Computed values

[r2SCAN] YRh2PtB (space group P4/mmm, no. 123): density of states at the Fermi level with spin-orbit coupling = 0.04 per eV per atom, atomization energy per atom with SOC = 6.07 eV atom⁻¹
[r2SCAN] Y6RhS4 (space group Cmcm, no. 63): average QTAIM atomic volume of Y = 17.1 Å^3, average QTAIM atomic volume of Rh = 39.6 Å^3, average QTAIM atomic volume of S = 26.9 Å^3